Simulation summary

| formula | symmetry | system | theory | resistivity ρ at 300 K [μΩ cm] |
|---|---|---|---|---|
| ordered Hf₀.₅Ti₀.₅N | #141 | - | DFT-PBEsol | 21 |
| GaRuV | #107 | - | DFT-r2SCAN | 24 |
| TaHf₂CN₂ | #139 | - | DFT-r2SCAN | 21 |
| ZnNiTe | #216 | - | DFT-PBEsol | 21 |
| Al₃CuSc₂ | #8 | - | DFT-PBEsol | 34 |
| Al₃Rh | #59 | - | DFT-r2SCAN | 16 |
| NbWCN | #51 | on the lattice of TaNbCN | DFT-r2SCAN | 20 |
| Ru₃Ta | #221 | - | DFT-PBEsol | 12 |